First-principles data

At the the study of a defect (r2SCAN, against HSE06's band edges) level, the point defect Ag(i) in La4Ti3O12 (R-3) shows a defect's formation energy in mid-gap, under the growth that favours it of 3.04 eV and a mid-gap cost of interstitial Ag from its element of 3.04 eV.
According to r2SCAN, the (100) TiMnSi2 surface (Pbam) has a work function of 3.97 eV.
At the HSE06 level, LaInO (P4/nmm) shows a density of 6.23 g/cm³ and an energy above competing phases of 43 meV/atom.
According to HSE06, Li2Mn3I8 (R-3m) has a calculated least direct gap of 3.60 eV.